Compound; Space group; System; Theory; Remark; Calculated energy band gap [eV]
Ba2HfFeO6; Fm-3m, no. 225; -; PBEsol; -; 0.00
MgSnZnSe3; P3m1, no. 156; -; TM; doubtful: the cell isn't fully relaxed; 0.00
HfFeRhAl; F-43m; -; SCAN; -; 0.45
PdSe2Br6; P-1; -; HSEsol; -; 2.21
B4PAsSb2; Amm2, no. 38; at 1 GPa; r2SCAN; -; 0.80
B4NP2As; Pmm2, no. 25; at 1 GPa; rev-vdW-DF2; -; 0.00
PS3F; Pc, no. 7; -; r²SCANh; -; 3.18
TiAu4; I4/m; -; LDA; -; 0.00
Na2N2F; C2/m, no. 12; -; r2SCAN; -; 0.00
Y3Tl; Pm-3m, no. 221; +1.5% biaxial strain in the (111) plane, other dimensions held; TPSS; -; 0.00
Ca2Ir4ZnPb3; P-4m2, no. 115; -; TM; -; 0.00
SbB2NAs2; Imm2; -; MS-B86bl; -; 0.00